First-principles data

According to PBE+D3(BJ), tetragonal MgO4Sn2Zn (No. 129) (under 4 GPa) has a ΔV/V0 of -7.816 %. At the LDA level, monoclinic GaO8Sc3Zn2 (No. 8) shows a ΔEf of -2.91 eV atom⁻¹. At the revPBE level, cubic FeLaSe3 (No. 221) shows a calculated band gap Eg of 0.00 eV. According to GGA-PBE, a sheet of SnGeSeTe (-1.6% uniaxial strain in its plane, at right angles to a shortest lattice vector) has a calculated lowest direct band-gap energy E_dir of 0.714 eV.